When COH on the Si/Ti-terminated (0001) surface of Ti5Si3 is calculated with r2SCAN+rVV10//rev-vdW-DF2 (remark: the same calculation in rev-vdW-DF2 missed its lab check; run without spin, with rev-vdW-DF2's change with spin added; the program warned about an electronic state), the formation energy (against CH4(g), H2O(g) and H2(g)) is 0.99 eV.
We ran r2SCAN+rVV10 on an unsupported 6-cation-layer ZrO2 (010) slab cleaved from the antipolar Pbca phase (planes indexed using lattice constants 10.1, 5.3, 5.1 Å, after adsorption of 2 H2O on each face of the 51 Å² cell) (remark: this method missed its lab check) and found that its surface energy (mean of both faces, relative to the crystal and free H2O at 0 K) is 0.5 J/m² and its energy change from the bare film (per H2O taken up, negative if favorable) is -2.286 eV.
When the hop of a host Al atom into an adjacent Al vacancy in Al5Mo (R-3c, no. 167) (jump between equivalent 12c Al sites, distance 2.83 Å, vector (-0.33, -0.67, 0) in fractional coordinates) is calculated with r2SCAN + a wind-force scattering model (remark: this method missed its lab check; its sign is often wrong in transition metals), the electron-wind coefficient K, the wind's effective charge times the resistivity (negative if pushed along the electron flow) (current along the jump) is -56 μΩ cm.
We ran DFT-PBEsol on the band of the bend of OH bonded to two Al (the 2nd highest in wavenumber of 3 such; one mode per cell) at the reacting site before the step O-H* + HfCl4 → O-HfCl3* + HCl on hydroxylated α-Al2O3(0001) surface with 15.3 bridging OH groups per nm² (lateral cell size 1.4 nm²) (remark: not checked against measurements; less sure, as it couples to atoms that were held) and found that its infrared intensity (per cell, field normal to the surface) is 0.0 km/mol.
We ran r2SCAN+rVV10 on the etch step CH3F(g) → CH3 (on 1 O) + F (on 2 In) (CH3F breaking its C-F bond) on adsorbate-free bixbyite In2O3(111) (periodic slab with a lateral area of 1.78 nm²) (remark: charges from the smooth valence density) and found that its Bader charge of the reacting In atom at the transition state is 1.97 e, its Bader charge of the reacting O atom at the transition state is -1.15 e, its Bader charge of the reacting C atom at the transition state is 0.08 e and its Bader charge of the reacting F atom at the transition state is -0.70 e.
We ran DFT (r2SCAN) on an In atom (bonded to 6 O; 3.64 Å from the defect) at an O vacancy holding one H (charge +1; as H on metal; the missing O was bonded to 3 In and 1 Ga; nearest metals Ga at 1.7 Å, In at 2.3 Å, In at 2.6 Å, In at 2.7 Å and In at 3.3 Å) in amorphous In-Ga-Zn oxide (In:Ga:Zn = 3:1:1) (remark: such values missed their lab check, which had only other elements; a learned potential made the glass) and found that its quadrupole coupling C_Q of ¹¹⁵In is -180 MHz and its field-gradient asymmetry η is 0.31.
We ran DFT (r2SCAN) on Sn on Ge's site next to interstitial F in zinc-blende SiGe (F-43m) (an ordered alloy, charge +1) (remark: such values missed their lab check; one k-point can split like atoms by about 0.3 eV; the frozen core may make Si's shifts 10 to 20% too large) and found that its initial-state Si 2p binding-energy shift from the perfect crystal (one atom 4.5 Å from the defect's centre) is 0.30 eV and its initial-state Si 2p binding-energy shift from the perfect crystal (one atom 4.9 Å from the defect's centre) is 0.27 eV.
When LuPt2B (P6_222, no. 180) (r2SCAN lattice parameters and atomic positions) is calculated with r2SCAN + Boltzmann transport with a constant mean free path (remark: this method missed its lab check; the mean Hall coefficient's sign depends on the scattering that is assumed), the ordinary weak-field Hall coefficient at 295 K (negative if electron-like) (field along a) is 23.7 ×10⁻¹⁰ m³/C, the ordinary weak-field Hall coefficient at 295 K (negative if electron-like) (field along c) is 13.7 ×10⁻¹⁰ m³/C and the ordinary weak-field Hall coefficient at 295 K (negative if electron-like) (averaged over directions) is 20.4 ×10⁻¹⁰ m³/C.
When an O atom (bonded to 2 In, 1 Ga and 1 Zn at 2.03 to 2.17 Å) in melt-quenched amorphous InGaZnO4 (quench rate 270 K/ps) (quenched sample no. 1, free of defects) is calculated with DFT (r2SCAN) (remark: such values missed their lab check; a learned potential made the glass), the quadrupole coupling C_Q of ¹⁷O is -0.90 MHz and the field-gradient asymmetry η is 0.59.
We ran r2SCAN+rVV10 on 2-atom Ru cluster supported on α-cristobalite SiO2(101) with a single-silanol density of 4.9 nm⁻² (energetically preferred 3D or upright adsorption geometry) and found that its shortest Ru-Ru distance within the cluster is 2.14 Å, its shortest distance to a surface O atom is 2.26 Å, its net Bader charge on the cluster is 0.10 e, its net Hirshfeld spin moment on the cluster is 3.9 μB and its adhesion energy against the free cluster frozen in this shape (positive if bound) is 1.30 eV.
When interstitial H next to interstitial N in monoclinic HfO2 (P21/c) (net spin 0 μB at charge +2 and 1 μB at charge +1, in a metastable form at charge +2) is calculated with DD-r2SCAN + one-dimensional multiphonon theory with HSE06 coupling (remark: a lower electronic state was found; one charge is never the lowest (negative U); one vibration describes it poorly; from an extrapolated curve; other routes probably dominate; such values missed their lab check badly, and real capture can be far faster), the direct multiphonon capture cross-section at 300 K (electron capture at charge +2) is 2.2e-15 cm².
When the surface reaction CH3CH(CH3)NCCH2_ads → CH3C(CH3)NCCH2_ads + H_ads on NiSi(111), Ni/Si termination is calculated with r2SCAN+rVV10//rev-vdW-DF2 (remark: the same calculation in rev-vdW-DF2 missed its lab check), the activation barrier from the adsorbed reactant is 1.10 eV and the energy of the transition state relative to the gas-phase reactant is -1.90 eV.